At the optPBE-vdW level, a cobalt substitutional on nickel (Co_{Ni}) in monoclinic NiZr2Ge2 (space group C2/m, no. 12) (1 in every 6 substituted) shows an average DOS within approximately ±0.4 eV of the Fermi level of 0.544 states/eV per atom.

At the OFR2 level, tetragonal InMn7N2 (space group P4/mmm, no. 123) shows an average DOS within approximately ±0.4 eV of the Fermi level of 0.668 states/eV per atom, an electron spin polarization in an energy window around E_F of -20.06 % and a largest on-site spin moment of 3.624 Bohr magnetons.

At the HSE06 level, hexagonal Mn2Ge (space group P63/mmc, no. 194) shows an average DOS within approximately ±0.4 eV of the Fermi level of 0.562 states/eV per atom, an electron spin polarization in an energy window around E_F of -50.71 % and a largest on-site spin moment of 4.251 Bohr magnetons.

According to LDA, a neutral Sn-on-Au antisite in AuSn3 (space group C2) (32-atom cell) has an average DOS within approximately ±0.4 eV of the Fermi level of 0.457 states/eV per atom.

According to LDA, a bismuth substitutional on tantalum (Bi_{Ta}) in tetragonal TaCs2ClBr5 (space group I4mm, no. 107) (1 in every 4 substituted) has an average DOS within approximately ±0.4 eV of the Fermi level of 0.603 states/eV per atom.

At the r²SCAN-L level, Hf substituting for Ti in Ti2Te (space group I4/mmm) (1 in 18) shows an average DOS within approximately ±0.4 eV of the Fermi level of 0.886 states/eV per atom.

At the LDA level, a tantalum substitutional on titanium (Ta_{Ti}) in tetragonal Ga2Cu4MnTi (space group P4/mmm, no. 123) (1 in every 4 substituted) shows an average DOS within approximately ±0.4 eV of the Fermi level of 0.387 states/eV per atom, an electron spin polarization in an energy window around E_F of 4.51 %, a total spin magnetic moment of the cell of 15.24 Bohr magnetons and a largest on-site spin moment of 3.419 Bohr magnetons.

At the PBEsol level, tetragonal Cu3V (space group I4/mmm, no. 139) shows an average DOS within approximately ±0.4 eV of the Fermi level of 0.659 states/eV per atom.

At the r2SCAN level, a sulfur substitutional on boron (S_{B}) in orthorhombic Mn5B2Ge (space group Fmmm, no. 69) (1 in every 8 substituted) shows an average DOS within approximately ±0.4 eV of the Fermi level of 0.542 states/eV per atom and a largest on-site spin moment of 2.972 Bohr magnetons.

At the HSE06 level, hexagonal Sn6Nb6Ca (space group P6/mmm, no. 191) shows an average DOS within approximately ±0.4 eV of the Fermi level of 0.354 states/eV per atom.

According to r²SCAN+rVV10+SOC, Cu3SbS4 (space group Pmn21) has an average DOS within approximately ±0.4 eV of the Fermi level of 0.206 states/eV per atom.

At the r2SCAN level, Ti2PtSiGe (space group Pmc21) shows an average DOS within approximately ±0.4 eV of the Fermi level of 0.604 states/eV per atom, a Voigt–Reuss–Hill shear modulus of 90.30 GPa, a Hill-averaged Young's modulus of 230.0 GPa, a mixing energy relative to Ti2PtSi2 and Ti2PtGe2 in the P4/mbm structure of -0.872 meV atom⁻¹, a ν (Hill average) of 0.274 and a speed of sound (longitudinal, polycrystalline) of 5.823 km/s.

At the PBEsol level, monoclinic WAs2 (space group C2/m, no. 12) shows an average DOS within approximately ±0.4 eV of the Fermi level of 0.399 states/eV per atom.

According to PBEsol, a neutral lanthanum-on-gold antisite (La_{Au}) (site 2 of 3) in monoclinic Au6La (space group C2/c, no. 15) (supercell of 28 atoms) has an average DOS within approximately ±0.4 eV of the Fermi level of 0.384 states/eV per atom.

According to r2SCAN, hexagonal Sc2La3Ge3 (space group P63/mcm, no. 193) has an average DOS within approximately ±0.4 eV of the Fermi level of 0.988 states/eV per atom.

At the HSE06 level, Ge substituting for Al (next to 6 Al, 1 Co, 1 Cu and 4 W) in W4CoCuAl10 (space group Pmmm) (10% Ge) shows an average DOS within approximately ±0.4 eV of the Fermi level of 0.196 states/eV per atom, an electron spin polarization in an energy window around E_F of -8.54 %, a total spin magnetic moment of the cell of 1.897 Bohr magnetons and a largest on-site spin moment of 1.880 Bohr magnetons.

According to rSCAN, a zinc substitutional on nickel (Zn_{Ni}) (6-fold site) in CaCu5-type Ni5La (space group P6/mmm, no. 191) (10% Zn-doped) has an average DOS within approximately ±0.4 eV of the Fermi level of 0.804 states/eV per atom, an electron spin polarization in an energy window around E_F of -37.80 %, a total spin magnetic moment of the cell of 2.104 Bohr magnetons and a largest on-site spin moment of 0.344 Bohr magnetons.

According to HSE06, the neutral nickel vacancy (V_{Ni}) (site 2 of 3) in monoclinic Ni9Hf2Y (space group C2/m, no. 12) (supercell of 36 atoms) has an average DOS within approximately ±0.4 eV of the Fermi level of 0.548 states/eV per atom.

According to rev-vdW-DF2, tetragonal PtIrBa2Ge (space group P4/nmm, no. 129) has an average DOS within approximately ±0.4 eV of the Fermi level of 0.413 states/eV per atom.

According to LDA, tetragonal AuPdCa2 (space group P4/mmm, no. 123) has an average DOS within approximately ±0.4 eV of the Fermi level of 0.447 states/eV per atom.

According to LDA, a tantalum substitutional on titanium (Ta_{Ti}) (3-fold site) in trigonal TiWC2 (space group P31m, no. 157) (1 in every 9 substituted) has an average DOS within approximately ±0.4 eV of the Fermi level of 0.473 states/eV per atom.

At the r²SCAN+D3(BJ) level, YPd5Sn (space group P4/mmm) shows an average DOS within approximately ±0.4 eV of the Fermi level of 0.195 states/eV per atom.

At the PBEsol level, a chlorine substitutional on oxygen (Cl_{O}) (5-fold site) in perovskite VLaO3 (space group Pnma, no. 62) (1 in every 24 substituted) (remark: not the ground state) shows an average DOS within approximately ±0.4 eV of the Fermi level of 0.479 states/eV per atom, an electron spin polarization in an energy window around E_F of 86.00 %, a total spin magnetic moment of the cell of 16.97 Bohr magnetons and a largest on-site spin moment of 1.572 Bohr magnetons.

At the HSE12s level, an aluminum substitutional on arsenic (Al_{As}) in tetragonal ZnPd7As2Te2 (space group I4/mmm, no. 139) (1 in every 4 substituted) shows an average DOS within approximately ±0.4 eV of the Fermi level of 0.355 states/eV per atom.